Q: What does r²SCAN+U+rVV10 give for Sr$_2$FeO$_3$Br (P4/nmm, no. 129)?
A: The average phonon frequency of the Sr atoms is 140 1/cm, the average phonon frequency of the Fe atoms is 267 1/cm, the average phonon frequency of the O atoms is 371 1/cm and the average phonon frequency of the Br atoms is 110 1/cm.

Q: What does DFT-r2SCAN give for Ca(OH)$_2$ (C2/c, no. 15)?
A: The average phonon frequency of the Ca atoms is 215 1/cm, the average phonon frequency of the O atoms is 349 1/cm and the average phonon frequency of the H atoms is 1609 1/cm.